{"formula": "Mg3RuPd2Sn3", "sg": "P-62m", "case": "Bi substituting for Sn, 1 in 9", "xc": "optB88-vdW", "DOS near EF (about ±0.4 eV) [states/eV per atom]": 0.404}
{"formula": "Hf4GaC3", "sg": "P63/mmc", "case": "Si at the C position (site 2 of 2), on 1 of 18 sublattice sites", "xc": "SOGGA", "DOS near EF (about ±0.4 eV) [states/eV per atom]": 0.221}
{"formula": "RhPt2Zn4", "sg": "I4/mmm", "case": "neutral Rh on the Zn site, simulation box of 28 atoms", "xc": "MS-B86bl", "DOS near EF (about ±0.4 eV) [states/eV per atom]": 0.363}
{"formula": "SrAuAs", "sg": "P-6m2", "xc": "DFT-PBEsol", "DOS near EF (about ±0.4 eV) [states/eV per atom]": 0.177}
{"formula": "SrTiVO5", "sg": "C2/c", "xc": "hybrid DFT (HSE06)", "DOS near EF (about ±0.4 eV) [states/eV per atom]": 0.000}
{"formula": "Hf2Pt3Se5Te5", "sg": "P1", "case": "neutral Te vacancy (site 2 of 5), simulation box of 30 atoms", "xc": "rVV10", "DOS near EF (about ±0.4 eV) [states/eV per atom]": 0.294}
{"formula": "Ti11PbAu4", "sg": "I41/amd", "case": "distant dopant pair", "xc": "hybrid DFT (HSE06)", "DOS near EF (about ±0.4 eV) [states/eV per atom]": 0.659}
{"formula": "B2 IrAl", "case": "Sc at the Ir position, 12.5% Sc doping", "xc": "DFT (r2SCAN)", "DOS near EF (about ±0.4 eV) [states/eV per atom]": 0.402}
{"formula": "NiGa4Al", "sg": "I4/mcm", "case": "Zn at the Ga position, on 1 of 16 sublattice sites", "xc": "DFT (r2SCAN)", "remark": "doubtful", "DOS near EF (about ±0.4 eV) [states/eV per atom]": 0.262}
{"formula": "Zr2Ti3NbN6", "sg": "Pm", "xc": "r²SCAN+SOC", "DOS near EF (about ±0.4 eV) [states/eV per atom]": 0.387}
{"formula": "Ni5Ga2Sb", "sg": "I4/mmm", "case": "neutral Ga on the Sb site, simulation box of 32 atoms", "xc": "v2-sregTM", "DOS near EF (about ±0.4 eV) [states/eV per atom]": 0.566}
{"formula": "NiAl2B2", "sg": "P4/mbm", "xc": "hybrid DFT (HSE06)", "DOS near EF (about ±0.4 eV) [states/eV per atom]": 0.204}